Computed values

r²SCAN+rVV10 predicts that chalcopyrite MgGeP₂ (001) on a marcasite-type OsSb₂ (010) substrate has a work of separation of 1.61 J/m2, a minimum interfacial distance of 2.23 Å and an interface dipole barrier of 0.251 eV.
r²SCAN+rVV10 predicts that hexagonal WC (10-10) on a cubic Ir (110) substrate has a work of separation of 5.61 J/m2, a minimum interfacial distance of 1.96 Å and a ΔΦ (WC relative to Ir) of 0.507 eV.
r²SCAN+rVV10 predicts that orthorhombic IrSi (101) on a tetragonal BaCu₂O₂ (112) substrate (remark: this method failed a lab check: work of separation) has a work of separation of 2.38 J/m2.
r²SCAN+rVV10 gives hexagonal Mg (0001) on a fcc Cu (111) substrate a work of separation of 2.38 J/m2, a minimum interfacial distance of 2.47 Å and a ΔΦ (Mg relative to Cu) of -1.02 eV.
r²SCAN+rVV10 gives Pm-3m SmRh(110) on P63/mmc Ru(10-11), fit 4 a work of separation of 3.56 J/m2, a minimum interfacial distance of 2.51 Å and a ΔΦ (SmRh relative to Ru) of -1.62 eV.
r²SCAN+rVV10 gives orthorhombic ScSi (010) on a β-Zr₂N₂S (0001) substrate (remark: this method failed a lab check: work of separation) a work of separation of 1.51 J/m2.
r²SCAN+rVV10 gives cubic Cs₂SnCl₆ (100) on a kesterite-type Cu₂ZnSnS₄ (001) substrate a work of separation of 0.359 J/m2 and a minimum interfacial distance of 2.36 Å.
r²SCAN+rVV10 gives cubic FeCo (110) on a hexagonal TiB₂ (10-12) substrate a work of separation of 3.99 J/m2, a minimum interfacial distance of 1.93 Å and a ΔΦ (FeCo relative to TiB₂) of -0.0951 eV.
r²SCAN+rVV10 gives P63/mmc Ti2AlN(0001) on P212121 Ag2SiO3(010) (remark: this method failed a lab check: work of separation) a work of separation of 3.90 J/m2.
r²SCAN+rVV10 gives Cu (001) on β-gallia-structured Ga₂O₃ (100) (remark: this method failed a lab check: a work of adhesion's change between two substrates) a work of separation of 0.850 J/m2, a work of adhesion (capped at twice the metal surface energy) of 0.848 J/m2 and a contact angle of 125 deg.
r²SCAN+rVV10 gives rhombohedral SrSn₂As₂ (0001) on a polar orthorhombic ZrO₂ (100) substrate (remark: this method failed a lab check: work of separation) a work of separation of 0.441 J/m2.
r²SCAN+rVV10 predicts that hexagonal InGaO₃ (10-10) on a trigonal Pd₃P₂S₈ (0001) substrate, fit 2 has a work of separation of 0.148 J/m2, a minimum interfacial distance of 2.86 Å and an interface dipole barrier of 0.551 eV.
r²SCAN+rVV10 gives cubic LaPt₂ (100) on a tetragonal Mn₃Ga (001) substrate a work of separation of 3.61 J/m2, a minimum interfacial distance of 2.64 Å and a ΔΦ (LaPt₂ relative to Mn₃Ga) of -0.353 eV.
r²SCAN+rVV10 predicts that antifluorite K₂Te (111) on a cubic BaSnO₃ (100) substrate has a work of separation of 0.820 J/m2, a minimum interfacial distance of 2.64 Å and an interface dipole barrier of -1.85 eV.
r²SCAN+rVV10 gives Pm-3m Sr3SnO(110) on P42/mnm RuO2(110), fit 3 a work of separation of 1.92 J/m2, a minimum interfacial distance of 2.29 Å and a ΔΦ (Sr₃SnO relative to RuO₂) of -3.57 eV.
r²SCAN+rVV10 predicts that I41/amd Sn(110) on P6222 NbSi2(0001), fit 4 has a work of separation of 2.11 J/m2, a minimum interfacial distance of 2.69 Å and a ΔΦ (Sn relative to NbSi₂) of 0.448 eV.